mTASK run on Ga₅Sb₃Se₃ (Pmm2) finished: reciprocal of the direction-averaged inverse hole effective mass = 0.196 m0
r2SCAN meta-GGA run on ordered Mg₀.₂Cd₀.₈Se (Cm) finished: reciprocal of the direction-averaged inverse hole effective mass = 0.344 m0
r2SCAN meta-GGA run on Ag4Hg2Sn2Se3S5 (P1) (remark: doubtful: the gap is so narrow that the bands may be inverted) finished: reciprocal of the direction-averaged inverse hole effective mass = 0.160 m0
DFT (PBEsol) run on InAl₄AgSe₈ (P-42m) finished: reciprocal of the direction-averaged inverse hole effective mass = 0.784 m0, shear modulus (VRH average) = 17.70 GPa, Hill Young's modulus E_H = 45.82 GPa, elastic stiffness c11 = 61.08 GPa, elastic stiffness c12 = 44.42 GPa, elastic stiffness c13 = 24.21 GPa
r2SCAN meta-GGA run on Bi2YInO6 (Pc) (remark: doubtful) finished: reciprocal of the direction-averaged inverse hole effective mass = 2.216 m0
DFT (PBEsol) run on ordered Sn₀.₅Ge₀.₂₅Si₀.₂₅O₂ (Imm2) finished: reciprocal of the direction-averaged inverse hole effective mass = 1.366 m0, shear modulus (VRH average) = 97.64 GPa, Hill Young's modulus E_H = 253.3 GPa, ν (Hill average) = 0.297, speed of sound (longitudinal, polycrystalline) = 7.390 km/s
SCAN+rVV10 run on Zn₃BeTeS₃ (R3m) finished: reciprocal of the direction-averaged inverse hole effective mass = 0.404 m0, ΔE_mix vs. P-43m BeZn₃Te₄ and P-43m BeZn₃S₄ = 62.78 meV atom⁻¹
GLLB-SC run on Ca3Bi3As2PSeS2 (P1) finished: reciprocal of the direction-averaged inverse hole effective mass = 0.498 m0
r2SCAN+rVV10 run on CoI₃ (R-3) finished: reciprocal of the direction-averaged inverse hole effective mass = 0.746 m0
DFT (PBEsol) run on BiCdRbCl₆ (P312) (remark: doubtful) finished: reciprocal of the direction-averaged inverse hole effective mass = 8.678 m0
PBEsol+D3 run on ordered BeSe₀.₅Te₀.₅ (I-42d) finished: reciprocal of the direction-averaged inverse hole effective mass = 0.394 m0
PBEsol+D3(BJ) run on SrRbCl₂Br (P4/mbm) (remark: doubtful) finished: reciprocal of the direction-averaged inverse hole effective mass = 2.078 m0
rev-vdW-DF2 run on ordered ScSn₀.₅Ge₀.₅SbTe₄ (Pm) finished: reciprocal of the direction-averaged inverse hole effective mass = 0.246 m0, ΔE_mix vs. R3m ScSnSbTe₄ and R3m ScGeSbTe₄ = 2.766 meV atom⁻¹
DFT (PBEsol) run on IrCoCu₂S₄ (Pm) finished: reciprocal of the direction-averaged inverse hole effective mass = 1.088 m0, shear modulus (VRH average) = 30.82 GPa, Hill Young's modulus E_H = 85.08 GPa, highest Γ-point phonon frequency of the simulation cell = 442.6 cm⁻¹, ΔE_mix vs. P21/m CuIrS₂ and P21/m CuCoS₂ = 13.43 meV atom⁻¹, ν (Hill average) = 0.380
mBEEF run on Al₂CaSe₂Te₂ (Cccm) finished: reciprocal of the direction-averaged inverse hole effective mass = 0.590 m0
r2SCAN+rVV10 run on Ga2TeSe (C2/m), sheet, 3 layers finished: reciprocal of the direction-averaged inverse hole effective mass = 2.428 m0
DFT (PBEsol) run on Na5AgAs2S8 (Pm) finished: reciprocal of the direction-averaged inverse hole effective mass = 1.306 m0, median optical transition energy E_med = 5.681 eV, ΔE_mix vs. Pmn21 Ag₃AsS₄ and Pmn21 Na₃AsS₄ = 7.138 meV atom⁻¹
DFT (PBEsol) run on Tl₂TeCl₂Br₄ (C2/m) finished: reciprocal of the direction-averaged inverse hole effective mass = 3.726 m0
r2SCAN+D3(BJ) run on CdCl₂ (R-3m), 2D slab, 2 layers (remark: doubtful) finished: reciprocal of the direction-averaged inverse hole effective mass = 1.157 m0
HISS run on Ti₄PbCaBa₂O₁₂ (Fmm2) finished: reciprocal of the direction-averaged inverse hole effective mass = 2.207 m0
DFT (PBEsol) run on TlSbF₆ (C2/m) finished: reciprocal of the direction-averaged inverse hole effective mass = 2.087 m0
r2SCAN meta-GGA run on GaAl₂Ag₃S₆ (P31m) (remark: doubtful) finished: reciprocal of the direction-averaged inverse hole effective mass = 0.668 m0
r2SCAN+D3(BJ) run on Ga₂Se₃ (C2/m), 2D slab, 2 layers finished: reciprocal of the direction-averaged inverse hole effective mass = 0.383 m0
r2SCAN+rVV10 run on ThCs₂I₆ (P-3m1) (remark: doubtful) finished: reciprocal of the direction-averaged inverse hole effective mass = 0.986 m0
r2SCAN meta-GGA run on InLu₃S₆ (R-3) finished: reciprocal of the direction-averaged inverse hole effective mass = 2.244 m0
r2SCAN meta-GGA run on Ag₂SrTe₂ (P-3m1) finished: reciprocal of the direction-averaged inverse hole effective mass = 0.266 m0
OFR2 run on Rb5AuO2Te (P4/mmm) (remark: doubtful) finished: reciprocal of the direction-averaged inverse hole effective mass = 2.054 m0
r2SCAN meta-GGA run on FeRuP₄ (P2/m) (remark: doubtful) finished: reciprocal of the direction-averaged inverse hole effective mass = 0.624 m0
HISS run on CuC₄N₂H₄Cl₂ (C2/m), 2D slab, 3 layers finished: reciprocal of the direction-averaged inverse hole effective mass = 1.065 m0, maximum site-projected spin moment = 0.723 μ_B
r2SCAN+SOC run on BaCu2HfSe4 (I222) finished: reciprocal of the direction-averaged inverse hole effective mass = 0.596 m0
HSE12s run on ordered MoS₁.₅Te₀.₅ (C2/m), 2D slab, 2 layers (remark: doubtful) finished: reciprocal of the direction-averaged inverse hole effective mass = 2.623 m0
r2SCAN+D3(BJ) run on SnZrS₄ (C2/m), 2D slab, 1 layer finished: reciprocal of the direction-averaged inverse hole effective mass = 0.380 m0